Crystal & Space group & Case & Functional & Remark & Result \\
\hline
Pd2Si & P-62m & dissolved Os, rich limits set by the pure elements or spontaneous vacancies, ignoring other compounds & r2SCAN meta-GGA & this method missed its lab check & Pd-rich equilibrium activation enthalpy of diffusion via V_Pd, with its most stable site as the zero of energy 2.94 eV; activation energy for Pd-vacancy-mediated diffusion at equilibrium under Si-rich conditions, referenced to the most stable site 1.90 eV \\
one P atom filling a monovacancy 0.3 Å beneath the Ru(10-11) surface & - & - & rev-vdW-DF2 & this method missed its lab check on pure metals & reaction energy of P-for-Ru substitution by PH3 gas, with 3/2 H2(g) and solid Ru as by-products -1.69 eV; energy change on moving the impurity to this site from an equivalent site 4.4 Å below the surface -1.89 eV \\
amorphous InZnO_x (In/Zn = 2/1) & - & O atom (bonded to 4 In; 3.25 Å from the defect) at an O vacancy (charge 0; the missing O was bonded to 2 In and 1 Zn; nearest metals In at 1.5 Å, In at 1.9 Å, Zn at 2.1 Å, Zn at 3.6 Å and In at 3.6 Å) & r2SCAN meta-GGA & such values missed their lab check; a learned potential made the glass; includes a lasting rearrangement of the glass & electric quadrupole coupling constant C_Q of the O-17 nucleus 2.26 MHz; η_Q 0.73 \\
Ti3SiC2 & P63/mmc & V_Si–H complex, H adjacent to 3 Ti, relative to the defect-free crystal and gas-phase H2, pure Si as reservoir for the removed Si & PBEsol on rescaled r²SCAN geometries & not checked against measurements & energy of solution ΔE_sol (ZPE not included) 1.58 eV; energy of dissolution (r2SCAN ZPVE included) 1.66 eV \\
ALD surface step MoF6* + B* → MoF5* + BF* on Mo(110) with 23.2 nm⁻² of preadsorbed B & - & periodic surface cell of 1.12 square nanometres & harmonic transition-state theory on r²SCAN+rVV10//rev-vdW-DF2 & the same calculation in rev-vdW-DF2 missed its lab check on clean surfaces' barriers; a ligand has nearly left the adsorbed molecule; the path's real top is probably higher; only an estimate, as no saddle converged & common logarithm of the rate constant of the back reaction in s⁻¹ per site, at 300 °C and unit coverages -1.9 \\
CoCl2(10-14) with one added CoCl2 unit & - & reaction Co* + 2 Cl* + HI(g) → CoClI(g) + HCl(g) at the added Co atom (originally bonded to 4 Cl), in-plane supercell area: 1.49 nm2 & r²SCAN+rVV10 & this method missed its lab check on which materials etch & total reaction energy per atom removed 1.23 eV \\
clean GaN(10-10) & - & O atom (bonded to C; O-C 1.14 Å; one of 2 alike) of intact adsorbed W(CO)6, surface coverage 1.01 nm⁻² & r²SCAN on r²SCAN+rVV10 geometries & at best metastable, as a reacted form is lower & Bader charge on O in the ground state -1.12 e \\
Hf2Si & I4/mcm & Hf vacancy defect paired with interstitial N & r²SCAN + defect scattering theory & not checked against measurements & direction-averaged residual resistivity per atomic percent in the dilute limit 80.2 μΩ cm per at.%; a-axis residual resistivity per atomic percent in the dilute limit 105 μΩ cm per at.%; dilute-limit defect resistivity per at.% for current along c 31.2 μΩ cm per at.% \\
Si(100)-(2×1)-H phase with all dimers doubly occupied as H–Si–Si–H & - & band of the antisymmetric Si-C stretch of CH3 bonded to Si (mixed with the rock of CH3 bonded to Si; one mode per cell) at the reacting site after the step Si-H* + SiMe3Cl → Si-SiMe3* + HCl, slab model with a cell area of 1.2 nm² & r²SCAN+rVV10 & not checked against measurements; the product may have lower forms & integrated IR absorption intensity per cell, polarised along the surface normal 0.0 km/mol \\
TiSi2 & Cmcm & Ir at the Si position, most stable of the symmetry-inequivalent sites, chemical-potential limits from the pure elements or the onset of spontaneous vacancies, other compounds neglected & optB86b-vdW on r²SCAN geometries & not checked against measurements & heat of solution of bulk iridium at the Ti-rich limit -1.29 eV; heat of solution of bulk iridium at the Si-rich limit -0.44 eV \\
a-In–Ga–Zn–O with cation ratio In:Ga:Zn = 3:2:1 & - & Ga atom (bonded to 5 O; 3.81 Å from the defect) at interstitial H (charge -1; as H on metal; nearest metals Zn at 1.7 Å, In at 1.8 Å, In at 2.6 Å, In at 3.3 Å and Ga at 3.7 Å) & HSE06 on r²SCAN geometries & such values missed their lab check; a learned potential made the glass; usually not the lowest form at this charge; the sign means little, as η is near 1 & C_Q(⁷¹Ga) -12.8 MHz \\
gaseous Zn(SiCl3)Cl & - & name: chloro(trichlorosilyl)zinc & G0W0@ωB97X-D3(BJ)//ωB97X-D3(BJ) & not checked against measurements & E_B of occupied level 14 (numbered from the HOMO, degenerate levels grouped) 26.6 eV \\
Br/Pd(111) with 5.1 Br atoms nm⁻² adsorbed on the originally clean surface & - & in-plane supercell area: 0.79 nm2 & r²SCAN+rVV10 & from a provisional projection; its electronic state is in doubt; r2SCAN+rVV10's magnetism here may be an artefact & average ICOHP between an added Br atom in an fcc hollow and its 3 bonded Pd neighbors -1.53 eV; mean bromine–palladium bond order from ICOBI for added bromine bound to 3 palladium atoms in a face-centered cubic hollow site 0.25 \\
amorphous InGaO_x (In/Ga = 1/5) & - & O atom (neighbours Ga at 1.90 Å (which has 4 O), Ga at 1.93 Å (4 O), Ga at 1.98 Å (4 O); 3.88 Å from the defect) at an O vacancy (charge +2; the missing O was bonded to 3 Ga; nearest metals Ga at 2.0 Å, Ga at 2.1 Å, Ga at 2.5 Å, In at 3.0 Å and Ga at 3.3 Å), 1 eV broadening, energies calibrated against the measured ZnO peak & r²SCAN with half a core hole & such values missed their lab check; a learned potential made the glass & O K-edge onset energy (σ = 0.25 Mb) 532.97 eV; centre of gravity of the oxygen K-edge X-ray absorption spectrum over 528–548 eV 538.95 eV; oxygen K-edge absorption peak energy (1st of 2 peaks) 535.0 eV; photon energy of O K-edge absorption peak 2 of 2 538.9 eV \\
O_i near the amorphous-Al2O3/β-Ga2O3(-201) heterointerface & - & 0.7 Å into the β-Ga2O3 from interface 1, bonded to 1 Al + 1 Ga + 1 O at charge +1, bonded to 3 Al at charge -2, Fermi level at the VBM of β-Ga2O3, against O2 molecules & HSE06 hybrid DFT & one site in one model; the defect moves or rebonds away from this site; its depth differs with its charge; not checked against measurements & formation energy, charge state -1 5.22 eV; formation energy, charge state -2 8.07 eV \\
p(2×2)-O on Ir(111) at a quarter monolayer in fcc hollows & - & band of the antisymmetric C-H stretch of CH3 bonded to Pt (6 modes per cell) at the reacting site after the step Pt(MeCp)Me3 → C9H15Pt* + H* (Pt(MeCp)Me3 dissociates at a C-H bond of the ring's methyl), slab model with a cell area of 1.0 nm² & r²SCAN+rVV10 & such values missed their lab check in r2SCAN+rVV10; the product may have lower forms & harmonic wave number of the lowest-energy mode in the band 3092 cm-1; ω_harm (highest mode of the band) 3135 cm-1 \\
a-In–Ga–Zn–O with cation ratio In:Ga:Zn = 2:1:2 & - & Ga atom (neighbours O at 1.91, 1.93, 1.94 and 2.08 Å; H at 1.68 Å; nearest metal In at 2.96 Å; 1.58 Å from the defect) at an O vacancy holding one H (charge 0; as H on metal; the missing O was bonded to 2 In and 1 Ga; nearest metals Ga at 1.6 Å, In at 1.7 Å, Ga at 3.3 Å, In at 3.4 Å and Zn at 3.5 Å) & HSE06 on r²SCAN geometries & not checked against measurements; a learned potential made the glass; it may ionize in a larger cell; this method's Ga and In couplings were 30 to 70% too small in two measured radicals; the isotropic part lacks core polarization; this form is never the stable one in HSE06 & a_iso for ⁶⁹Ga -96.0 MHz; smallest-magnitude principal component of the ⁶⁹Ga HFC tensor -82.0 MHz; ⁶⁹Ga hyperfine principal value (intermediate in magnitude) -103 MHz; largest-magnitude principal value of the ⁶⁹Ga hyperfine tensor -104 MHz \\
ZB GaAs & - & Te at the As position paired with Mg at the Ga position, charge 0, atom: As with 3 Ga at 2.42 to 2.43 Å and 1 Mg at 2.51 Å, 2.5 Å from the defect & r²SCAN ΔSCF & such values missed their lab check; one k-point can split like atoms by about 0.3 eV & As 3d core-electron binding energy shift (ΔCEBE) relative to the pristine lattice -0.44 eV; initial-state As 3d binding-energy shift with respect to the pristine crystal -0.53 eV; screening contribution to the As 3d binding-energy shift with respect to the pristine crystal 0.09 eV \\
baddeleyite (ZrO2) & - & Si at the Zr position paired with Hf at the Zr position, charge -1, spin 1/2, about C1 symmetry, nucleus: O with 1 Si at 1.67 Å and 2 Zr at 2.12 to 2.20 Å, 1.67 Å from the atom with the most spin & HSE06 hybrid DFT & - & site-projected net spin of p character (PAW sphere) 0.042 electrons \\
aqueous cleavage of the Si-O bond of Si(OH)2-O in the ring Si(OH)2O(SiH2O)2 (a cluster model of strained SiO2) by HF with HCl & - & explicit solvation by 3 extra waters, 1 molar etchant in preassociated form, associative channel & ωB97M-V/C-PCM//B3LYP-D4 & this method missed its lab check; in ωB97M-V/SMD it lies below a neighboring minimum, so is no barrier from that side & TS3 free energy vs. free reactants (H transfer with Si-O bond rupture, 25 °C) 45.7 kJ mol⁻¹ \\
Si-Si scission of SiH2(NH2)-SiH3 by HF, aqueous phase, Si-rich SiN_x cluster model & - & plus 3 explicit H2O, etchant conc. 1 M, proceeding associatively & B3LYP-D4/C-PCM & this method missed its lab check; probably overstates the barrier, as another protonated group would leave first & Gibbs free energy increase at 25 °C between the two points that define the ωB97M-V barrier 103.4 kJ mol⁻¹ \\
CoSi & P213 & randomly placed interstitial C atoms, 12.0 per 100 lattice sites, begun with parallel moments, atoms at rest, averaged over directions & r²SCAN + Kubo-Greenwood on PBEsol geometries & not checked against measurements; unreliable and perhaps mostly an artifact, as the method gives even the perfect crystal a sizable resistivity; the host has few or slow carriers, so it may be off severalfold; the interstitials may not be on their most stable site; another site could change it twofold or more; the lattice partly rebuilt itself on relaxing; a cell changed shape, which a film might not allow; not fully relaxed; this functional tends to overestimate metals' moments & ρ_0↑ (↑ = spin parallel to the starting moments) 690 μΩ cm; single-spin-channel residual resistivity ρ_0 (spin antiparallel to the initial magnetisation) 830 μΩ cm \\
MgZnO2 (Pmc2₁) with 3.12% W on the Mg site, 6.6×10²⁰ W atoms/cm³ & - & ordered alloy, periodic neutral dopants, undoped r2SCAN lattice parameters, site sym. m, w/o SOC & TASK on r²SCAN geometries & not checked against measurements; another form is close in energy, and other methods may prefer it & projection of the CBM state onto W 7.7 %; CB edge exchange splitting (minority spin minus majority spin) -0.231 eV \\
tetragonal P42/nmc ZrO2 with Ca and W substituting 6.25% and 6.25% of the cations, respectively & - & 0 GPa, Zr28Ca2W2O64 quasirandom supercell, single configuration & HSE06 on r²SCAN+rVV10 geometries & the same calculation in r2SCAN+rVV10 missed its lab check & energy referenced to the polar Pca21 structure -8.9 meV per formula unit \\
Ta & P42/mnm & Zn_i diffusion & r2SCAN meta-GGA & - & net atomic charge of Zn from Bader analysis, lowest-energy state -0.97 e; magnetic moment of Zn in the lowest-energy state 0 μB; relaxation volume in the lowest-energy state 17.0 Å³; shortest Zn–Ta interatomic distance in the most stable configuration 2.35 Å \\
Cl/Au(111) with 4.6 Cl atoms nm⁻² adsorbed on the originally clean surface & - & reaction 1/2 Cl2(g) → Cl(surface), in-plane supercell area: 0.87 nm2 & rev-vdW-DF2//r²SCAN+rVV10 & r2SCAN+rVV10 missed its lab check & mean differential reaction energy over the range from zero to this coverage -1.02 eV; mean energy of reaction for raising the coverage from 3.4 per nm² to this value -1.00 eV \\
amorphous InGaO_x (In/Ga = 3/1) & - & O atom (bonded to 3 In; 3.37 Å from the defect) at interstitial H (charge -1; as a hydroxyl; nearest metals Ga at 2.3 Å, In at 2.6 Å, In at 2.8 Å, Ga at 3.0 Å and In at 3.3 Å) & HSE06 on r²SCAN geometries & such values missed their lab check; a learned potential made the glass; the structure isn't a minimum in HSE06; it may ionize in a larger cell; metals trap two of the electrons, and in HSE06 such forms are almost never as stable as charge +1; includes a lasting rearrangement of the glass & electric quadrupole coupling constant C_Q of the O-17 nucleus 4.51 MHz \\
Ga vacancy near the pseudomorphic Al0.5Ga0.5N/GaN(0001) interface & - & 4.1 Å into the Al0.5Ga0.5N from interface 1, the Ga face, (0001), of GaN against Al0.5Ga0.5N, at a site bonded to 4 N, Fermi level at the VBM of GaN, against α-Ga & HSE06 hybrid DFT & one site in one model; the defect moves or rebonds away from this site; a hybrid's energy for a metal is a doubtful reference; not checked against measurements & formation energy, charge state +3 5.78 eV; formation energy, charge state +2 6.80 eV \\
hydroxylated β-Ga2O3(010) with a terminal-OH coverage of 5.8 per nm² and a bridging-OH coverage of 5.8 per nm² & - & reaction O-H* + MgCp2 → O-Mg(C5H5)* + CpH (first ligand exchange), 1.37 nm² simulation cell & HSE06-D3(BJ)//r²SCAN+rVV10 & r2SCAN+rVV10 missed its lab check on barriers; a higher saddle may lie on the way; the path ends above the lowest product, and the step's own rise may be far lower & overall energy barrier including desorption (largest rise from any state to a later one) 0.76 eV \\
cubic SrTiO3 (Pm-3m) doped with H on 4.17% of the O sites (2.1×10²¹ cm⁻³) & - & periodic dopants in charge state q = 0, undoped lattice parameters from r2SCAN, w/o SOC & TASK on r²SCAN geometries & not checked against measurements & computed bandgap of the undoped material 2.708 eV \\
a 4-atom Pd cluster on bare NiAl(110) & - & unreacted with the surface & r²SCAN+rVV10 & this method missed its lab check; a larger cell may hold a lower, longer shape & energy of the heaped or upright form relative to the flat-lying form 1.72 eV \\
Y:HfO2 in the antipolar Pbca phase, 6.25 cation% Y, with compensating V_O on 1.56% of O sites & - & +2% biaxial strain relative to the polar phase's (001) plane, lowest-energy orientation for this phase, one Hf30Y2O63 SQS cell & HSE06 on r²SCAN+rVV10 geometries & not checked against measurements & energy of the highest filled state with respect to the polar Pca2_1 film's, with the anions as the alignment reference -0.07 eV; conduction band minimum relative to that of the polar Pca21 film (aligned at the anions) 0.46 eV \\